crystal & system & theory & remark & result \\
\hline
hydroxylated m-ZrO2(-111) surface bearing 2.3 terminal and 2.3 bridging OH plus 2.3 H2O per nm² & reaction O-H* + Ta(NMe2)5 → O-Ta(NMe2)4* + HNMe2 (first ligand exchange), 1.33 nm² simulation cell & rev-vdW-DF2//r2SCAN+rVV10 & r2SCAN+rVV10 missed its lab check on barriers & activation energy with respect to the adsorbed reactant 0.26 eV; ΔE‡ measured from the infinitely separated reactants -0.49 eV; reverse activation barrier measured from the adsorbed final state 0.52 eV \\
clean Si(111)-2×2 with adatoms & reaction In(CH3)3(g) → In(CH3)2* + CH3* (dissociative adsorption; In(CH3)2 goes to the Si rest atom and CH3 to the Si adatom) at an adatom and the nearest rest atom (bare Si and bare Si), 1.54 nm² cell & rev-vdW-DF2//r2SCAN+rVV10 & r2SCAN+rVV10 missed its lab check on barriers & activation energy with respect to the adsorbed reactant 0.06 eV; ΔE‡ measured from the infinitely separated reactants -0.99 eV; energy barrier of the reverse step 1.59 eV \\
Ge(100)-(2×1), with one I on each dimer atom & etch step (*Ge)2(*GeI)GeI + I2(g) → (*Ge)(*GeI)GeI2 + *GeI (I2 breaking the Ge-Ge back bond), 1.28 nm² cell & r2SCAN+rVV10 & this method missed its lab check on barriers; a barrierless path may exist; a higher saddle may lie on the way; a lower path may exist; the saddle may be that of another motion & reaction barrier measured from the adsorbed initial state 2.11 eV; transition-state energy minus the sum of the isolated reactant energies 1.77 eV; E_a (reverse) 0.30 eV; effective activation energy E_a,eff (greatest rise from any state to any later state) 2.11 eV \\
otherwise clean GaN(10-10) with one Sc placed in the nearest top site of like kind that is not bonded to the site & reaction CH3* + H* → CH4(g) (recombinative desorption) at two bonded surface atoms (Ga-CH3 and N-H), 1.32 nm² simulation cell & RPBE//r2SCAN+rVV10 & r2SCAN+rVV10 missed its lab check on barriers & E_a 2.38 eV; reverse activation barrier measured from the adsorbed final state 1.38 eV \\